Within r2SCAN+rVV10//rev-vdW-DF2, adsorbed MoF4 on Mo(110) (remark: the same calculation in rev-vdW-DF2 missed its lab check) is found to have an Ead (negative = bound) of -4.50 eV and a formation energy w.r.t. Mo(s) + HF(g) + H2(g) of -4.50 eV.

Within r2SCAN+rVV10//rev-vdW-DF2, adsorbed CH3CH(CH3)CH3 on Ru(10-11) (remark: the same calculation in rev-vdW-DF2 missed its lab check) is found to have an Ead (negative = bound) of -0.71 eV and an E_f (vs. CH4(g), H2(g)) of 1.44 eV.

Within RPBE-D3//r2SCAN+rVV10, hexafluorobutadiene adsorbed on Si(100)-(2×1), with one OH and one H on each dimer, and every OH on the same side of the row (non-dissociative adsorption, θ = 0.85 nm⁻²) (remark: not checked against measurements; at best metastable, as a reacted form is lower in r2SCAN+rVV10) is found to have an energy of adsorption, negative when adsorption is favorable of -0.29 eV.

Within HSE06-D3//r2SCAN+rVV10, Hf(NEt2)4 adsorbed on amorphous SiO2 with 4.1 F per nm² (non-dissociative adsorption, θ = 0.69 nm⁻²) (remark: not checked against measurements; one small patch, and a learned potential made the glass; the surface is metastable, as it has a lower form) is found to have an energy of adsorption, negative when adsorption is favorable of -1.35 eV.

Within ωB97M-V//r2SCAN+rVV10, the SiCl4 adsorption complex on OH-covered amorphous HfO2, with 6.7 OH groups/nm² (non-dissociative adsorption, θ = 0.84 nm⁻²) (remark: not checked against measurements; one small patch, and a learned potential made the glass; at best metastable, as a reacted form is lower in r2SCAN+rVV10) is found to have an energy of adsorption, negative when adsorption is favorable of -1.53 eV.

fluorinated α-Al2O3(0001) (5.1 nm⁻² terminal F, 5.1 nm⁻² bridging F) with adsorbed TiCl4 (non-dissociative adsorption, θ = 0.73 nm⁻²) was studied in rev-vdW-DF2//r2SCAN+rVV10 (remark: not checked against measurements), where its energy of adsorption, negative when adsorption is favorable equals -0.66 eV.

Hf(OEt)4 adsorbed on β-Si3N4(0001) with 6.0 NH2 and 6.0 NH per nm² (non-dissociative adsorption, θ = 0.67 nm⁻²) was studied in r2SCAN+rVV10 (remark: not checked against measurements; counts from the monomer, though the vapour can be largely dimers), where its energy of adsorption, negative when adsorption is favorable equals -1.42 eV.

Within optB88-vdW//rev-vdW-DF2, adsorbed HCHO on Rh(211) (remark: the same calculation in rev-vdW-DF2 missed its lab check) is found to have an Ead (negative = bound) of -1.42 eV and a formation energy w.r.t. CH4(g) + H2O(g) + H2(g) of 0.84 eV.

NH3 on a single free h-BN sheet (non-dissociative adsorption, θ = 0.74 nm⁻²) was studied in CCSD(T)-corrected RPA+rSE//r2SCAN+rVV10 (remark: not checked against measurements), where its energy of adsorption, negative when adsorption is favorable equals -0.12 eV.

RuCp2 adsorbed on hydroxylated anatase TiO2(001), with 4.7 terminal OH per nm² (non-dissociative adsorption, θ = 0.78 nm⁻²) was studied in r2SCAN+rVV10 (remark: not checked against measurements; the real surface's reconstruction is left out), where its energy of adsorption, negative when adsorption is favorable equals -0.78 eV.